DFT results

When the bcc Mo(110) metal-to-metal contact with an interfacial layer of melt-quenched W2B, ca. 10 Å thick (the lowest in energy of 3 small samples, listed from the bottom up, close-packed rows parallel) is calculated with r²SCAN (remark: this method missed its lab check; a learned potential made the glass), the rigid work of separation (at the weakest rigid cut) is 6.06 J/m², the relaxed work of separation (at the weakest rigid cut) is 5.61 J/m², the rigid work of separation (between the lower Mo and the W2B) is 6.02 J/m² and the rigid work of separation (between the W2B and the upper Mo) is 6.66 J/m².

We ran scalar-relativistic r2SCAN on an isolated neutral Ag–Ba atom pair (lowest electronic state found) and found that its energy of the next electron configuration found above the lowest (2.6 Å apart) is 0.54 eV.

We ran PBE0-D3(BJ)//ωB97X-D3(BJ) on the gas-phase dissociative ionization e⁻ + GaClBr2 → GaClBr⁺ + Br + 2 e⁻ (remark: not checked against measurements) and found that its thermochemical threshold energy at 0 K is 11.49 eV.

We ran r²SCAN on Ni-site Si at the commensurate NiAl(110)/TaN(0001) heterointerface, with TaN in the WC structure type and Ta-terminated (one solute atom per 1.51 nm², matched at 13:20 surface cells, rotated by 16.1°, TaN strained by 1.5% and -0.6%) (remark: this method missed its lab check; an idealized interface, with no sites tried inside the TaN; the host has moments that may be an artifact; the conductor would break within itself first) and found that its Rice-Wang change in the work of separation per solute atom (negative if embrittling) (solute on the NiAl fracture surface) is -0.02 eV and its change in the work of separation per area (solute on the NiAl fracture surface) is 0.00 J/m².

We ran r2SCAN+rVV10 on a 5-atom Mo cluster on Pt(111) (unreacted with the surface) (remark: this method missed its lab check; rests on an intact structure that is metastable against reacting with the surface; the program warned about an electronic state) and found that its energy of the heaped or upright form less the flat-lying form is 0.61 eV.

When the decomposition of adsorbed cyclo[CH(SiCl2)CHCHCHCH] to adsorbed cyclo[CH(SiCl)CHCHCHCH] and adsorbed Cl on Si-terminated PtSi(011) (cell axes b < a < c) is calculated with r2SCAN+rVV10//rev-vdW-DF2 (remark: the same calculation in rev-vdW-DF2 missed its lab check), the activation barrier from the adsorbed reactant is 0.49 eV.

When the gas-phase ion-pair formation e⁻ + Zn(nBu) → Zn⁺ + nBu⁻ + e⁻ is calculated with CCSD(T)//ωB97X-D3(BJ) (remark: not checked against measurements), the thermochemical threshold energy at 0 K is 9.95 eV.

When HfO2 in the monoclinic P21/c phase with Zr on 50% of cation sites, the dopants occupying adjacent cation planes in turn, planes perpendicular to the polar-phase b axis (stress-free, Hf16Zr16O64 cell) is calculated with LDA (remark: not checked against measurements), the energy relative to the polar Pca21 phase is -43.8 meV per formula unit.

We ran r²SCAN on cubic Mo [Im-3m] (under a constant hydrostatic tension of 2 GPa, in shear on (112) along [-1-11], other stresses relaxed, stress and strain counted from the hydrostatic state) and found that its strain enthalpy (at 1.4% shear strain) is 1.3 meV/atom, its strain enthalpy (at 3.5% shear strain) is 8.1 meV/atom, its strain enthalpy (at 7% shear strain) is 32.3 meV/atom, its strain enthalpy (at 10.5% shear strain) is 71.0 meV/atom, its strain enthalpy (at 14% shear strain) is 121.1 meV/atom and its strain enthalpy (at 15.8% shear strain) is 149.0 meV/atom.

We ran PBEsol on ZrO2 in the monoclinic P21/c structure, La content 6.25% of cation sites, oxygen-vacancy content 1.56% compensating and 3.12% uncompensated, per oxygen site (stress-free, one quasi-random Zr30La2O61 cell) (remark: not checked against measurements) and found that its shortest edge of the pseudocubic cell is 5.135 Å, its middle edge of the pseudocubic cell is 5.244 Å and its longest edge of the pseudocubic cell is 5.290 Å.

We ran ωB97M-V/SMD//B3LYP-D4 with no outer waters and a literature proton hydration energy on the aqueous equilibrium C2H10N2²⁺ ⇌ C2H9N2⁺ + H⁺ (ligand, in any protonation state: ethylenediamine) (remark: this method missed its lab check; the method's mean absolute error on like measurements is 3.0 log units) and found that its pKa at 25 °C is 2.6 and its standard Gibbs energy of reaction at 25 °C is 14.9 kJ/mol.

We ran ωB97M-V/C-PCM//B3LYP-D4 on the Si(OSiH3)2(CH3)-OSiH3 + H2O reaction (aqueous, NH3-assisted, Si-O cleavage, low-k OSG cluster model) (3 further explicit waters, etchant at 1 mol/L, associative path) (remark: this method missed its lab check) and found that its Gibbs energy of the reactant complex relative to the separated reactants (25 °C) is 44.2 kJ/mol, its Gibbs energy of the first transition state relative to the separated reactants (Si-O forms and H transfer, 25 °C) is 72.2 kJ/mol, its Gibbs energy of the intermediate relative to the separated reactants (adduct, 25 °C) is 59.8 kJ/mol, its Gibbs energy of the second transition state relative to the separated reactants (Si-O breaks, 25 °C) is 80.5 kJ/mol and its Gibbs energy of the product complex relative to the separated reactants (25 °C) is 33.6 kJ/mol.

We ran ωB97M-V//ωB97X-D3(BJ) on the gas-phase dissociative ionization e⁻ + AlMe2(O2CH) → AlMe2⁺ + O2CH + 2 e⁻ (remark: not checked against measurements) and found that its thermochemical threshold energy at 0 K is 12.14 eV.

When Mo substituting for W at the unstable stacking fault for 1/2[11-1] slip on (112) in cubic W [Im-3m] is calculated with r²SCAN (remark: not checked against measurements), the segregation energy (on the site nearest the fault plane, negative if bound) is -0.079 eV.

When Re on Si's site in β-Si3N4 [P63/m] (charge -1, atom: Si with 4 N at 1.66 to 1.76 Å, 3.0 Å from the defect) is calculated with r2SCAN ΔSCF (remark: such values missed their lab check; the frozen core may make Si's shifts 10 to 20% too large), the core-level Si 2p binding-energy shift (relative to the perfect crystal) is -1.01 eV, the initial-state part of the Si 2p shift (relative to the perfect crystal) is -0.92 eV and the final-state (screening) part of the Si 2p shift (relative to the perfect crystal) is -0.09 eV.

When the pair formed by an off-center S_Al substitutional defect and an interstitial N atom in cubic Al [Fm-3m] (108-site supercell, 4.54 Å apart, sharing no host neighbours, N beside 4 Al, S beside 3 Al) is calculated with PBEsol on rescaled r2SCAN geometries (remark: not checked against measurements; takes r2SCAN's k-mesh correction, which is too large for this functional; may include binding to the vacancy beside S; may not be converged with the k-mesh), the binding energy (positive if they attract) is 0.104 eV.

We ran transition-state theory on r2SCAN+rVV10 (no better than guessing on published processes) on the initial uptake of Mo(CO)6 after the inhibitor CF3COOH (100 Pa; a layer with a one-molecule gap in each cell wherever it stays) on pristine Mo(110) compared to a-SiO2 with a surface OH density of 4.1 per nm² (precursor at 10 Pa) (remark: this method missed its lab check on sticking probabilities; first steps on ideal surfaces, not a film's selectivity; one patch of a glass that a learned potential made; the slab has a lower form; this approach missed its lab check on selectivity; uptake on Mo(110) is rough) and found that its log10 of the uptake rate on Mo(110) over that on SiO2 (150 °C) is 2.7 and its log10 of the uptake rate on Mo(110) over that on SiO2 (250 °C) is 2.7.

When the surface reaction CFC(O)CCO_ads → CFCO_ads + CCO_ads over Cu(111) is calculated with rev-vdW-DF2, the C-C distance in the transition state (breaking bond) is 2.25 Å, the magnitude of the transition state's imaginary frequency (rigid slab) is 215 cm-1, the net Bader charge on the adsorbate in the transition state is -1.05 e and the zero-point correction to the forward barrier is -0.05 eV.

When an isolated neutral S–Xe atom pair (lowest electronic state found, relative to the separate atoms) is calculated with scalar-relativistic CCSD(T) (remark: not checked against measurements), the interaction energy (1.5 Å apart) is 23.42 eV, the interaction energy (1.6 Å apart) is 15.23 eV, the interaction energy (1.8 Å apart) is 6.224 eV, the interaction energy (2 Å apart) is 2.484 eV, the interaction energy (2.2 Å apart) is 1.101 eV and the interaction energy (2.4 Å apart) is 0.734 eV.

We ran RPBE ΔSCF on r2SCAN+rVV10 geometries on a surface Ir atom (bonded to 9 Ir, and to F of the adsorbate; 1.3 Å below the adsorbate-free surface's top heavy atom) beside intact adsorbed hexafluorobutadiene on Ir(111)-(2×2) with 0.25 ML of O in fcc sites (coverage 0.98 per nm²) (remark: its lab check passed, but had no case like this; at best metastable, as a reacted form is lower; a bond of the surface opens) and found that its core-level Ir 4f7/2 binding energy (from the Fermi level, calibrated to one measured line) is 60.56 eV and its core-level Ir 4f7/2 binding-energy shift (relative to the substrate's own line) is -0.25 eV.

We ran rev-vdW-DF2 on r2SCAN+rVV10 geometries on the reaction Hf-O + NH3 → Hf-NH2 + H-O of one molecule with one Hf-O bond in non-crystalline HfSiO4 (mean over 3 typical bonds) (remark: the same calculation in r2SCAN+rVV10 missed its lab check on reaction energies; a learned potential made the glass; the search is unsure in glasses with a metal; at some sites the attacked bond doesn't fully break) and found that its reaction energy (from the free gas and the empty glass, negative if favourable) is 0.95 eV.

We ran HSE06 on interstitial vanadium (V, which isn't a vacancy) in diamond cubic Si [Fd-3m] (in its lowest form at each charge) (remark: the spin is unsure; a doubtful electronic state; a charge isn't stable at this strain) and found that its transition level above the valence band top at +2% biaxial strain in the (001) plane (+1/0) is 0.827 eV.

We ran PBE0-D3(BJ)//ωB97X-D3(BJ) on the gas-phase ion-pair formation e⁻ + Me2C=CH2 → CH3C(CH)CH3⁺ (rearranged) + H⁻ + e⁻ (parent molecule: isobutene) (remark: not checked against measurements) and found that its thermochemical threshold energy at 0 K is 11.11 eV.

We ran r2SCAN on r2SCAN+rVV10 geometries on Al_Hf–V_O complex at the 180° (100) domain wall in orthorhombic Pca2_1 Hf0.5Zr0.5O2 (with the tetragonal pattern reversed and the polar layers in register, cations ordered in planes that alternate along c, charge +1, defect at (0, 0, 0) and (0.25, -0.25, 0.25) of the non-polar parent's cell, 3-fold O site, one defect per 51 Å² of wall) (remark: not checked against measurements; the defect changes its form as the wall passes; a layer can be half reversed, so the wall's places are only nominal; the wall doesn't stay at some places; the wall slides freely from some places; uncorrected for its images' field, which can attract the wall) and found that its binding energy to the wall (positive if they attract) is 1.079 eV.

When boron substituting for phosphorus in InP is calculated with HSE06 (remark: a further charge may be stable), the highest stable charge is 0.00 e and the lowest stable charge is -2 e.

We ran r2SCAN ΔSCF on r2SCAN+rVV10 geometries on a Si atom (in C7H18NSi, which has no bond to the surface; bonded to N and 3 C) of reacted trimethyl(pyrrolidino)silane (turned into C7H18NSi (with H from the slab, with no bond to the surface)) on TiN(111) with a mixed O/OH termination (O:OH = 2:1) filling all sites of the next N layer (coverage 1.08 per nm²) (remark: its lab check passed, but had no case like this; an idealized termination; other products may be lower; the hole is probably overscreened in this small cell; a charge-transfer final state, so the main line may lie higher) and found that its core-level Si 2p3/2 binding energy (from the Fermi level, calibrated to one measured line) is 103.01 eV.

When an H that isn't a hydroxyl's at interstitial H (charge 0; with a neutral H atom or a hole on O) in amorphous In-Ga-Zn oxide (In:Ga:Zn = 1:1:4) is calculated with LAK on r2SCAN geometries (remark: a learned potential made the glass; such forms are almost never the stable ones; most sites ionize in HSE06), the isotropic ¹H hyperfine coupling (mean over 8 sites) is 656 MHz, the isotropic ¹H hyperfine coupling (lowest of 8 sites) is 368 MHz, the isotropic ¹H hyperfine coupling (highest of 8 sites) is 977 MHz and the scatter (1σ) of the isotropic ¹H hyperfine coupling (over 8 sites) is 208 MHz.

When gaseous SnOI (name: iodooxotin) is calculated with ωB97M-V without VV10//ωB97X-D3(BJ) (remark: not checked against measurements), the mean static electronic polarizability is 12.3 Å³.

We ran HSE06 band edges on the r2SCAN+rVV10 line-up on a short-circuited TiN(111)/Hf0.5Zr0.5O2(001)/TiN(111) capacitor with a polar Pca2_1 film and Ti-terminated electrodes (8 cation planes thick, ordered alloy, rock-salt TiN strained to fit the film, abrupt single-domain model, polarization counted from cubic fluorite, with 1/2 F added for each outermost cation at its top interface, polarized away from the top interface) (remark: this method missed its lab check) and found that its electron barrier (interface that the polarization points away from) is 0.98 eV, its electron barrier (interface that the polarization points toward) is 0.96 eV, its hole barrier (interface that the polarization points away from) is 4.77 eV and its hole barrier (interface that the polarization points toward) is 4.79 eV.

We ran ωB97M-V/SMD//B3LYP-D4 with no outer waters and a literature proton hydration energy on the dissociation step [Ti(OH)2(H2O)4]⁺ = [Ti(OH)3(H2O)3] + H⁺ (aqueous) (remark: this method missed its lab check; the method's mean absolute error on like measurements is 4.1 log units) and found that its pKa at 25 °C is 7.2 and its standard Gibbs energy of reaction at 25 °C is 41.2 kJ/mol.

When the gas-phase reaction InCl2(OPh) → InCl2 + OPh is calculated with ωB97M-V//PBE0-D3(BJ) (remark: not checked against measurements), the bond dissociation enthalpy at 298 K is 218.6 kJ/mol, the Gibbs energy of reaction at 298 K and 1 bar is 168 kJ/mol, the Gibbs energy of reaction at 500 K and 1 bar is 130 kJ/mol and the Gibbs energy of reaction at 700 K and 1 bar is 92 kJ/mol.

We ran detailed balance with unit sticking on RPBE//rev-vdW-DF2 on Mo(CO)6 adsorbed on Mo/N-terminated β-Mo2N(001) (remark: the same calculation in rev-vdW-DF2 missed its lab check on binding energies) and found that its log10 of the desorption rate constant in s⁻¹ (200 °C) is 9.7, its log10 of the desorption rate constant in s⁻¹ (300 °C) is 11.5 and its log10 of the desorption rate constant in s⁻¹ (400 °C) is 12.6.